Computed values

r2SCAN+rVV10 predicts that SiH2 adsorbed on OH-terminated amorphous Al2O3 (7.2 OH nm⁻²) (coverage 0.90 × 10¹⁴ cm⁻², molecular state) (remark: one small patch, and a learned potential made the glass; the surface is metastable, as it has a lower form; at best metastable, as a reacted form is lower in r2SCAN+rVV10; a bond of the surface opens) has a shortest bond length between an Si atom of the adsorbate and an O atom of the surface of 1.86 Å and a largest Si-H bond length change upon adsorption of -0.009 Å.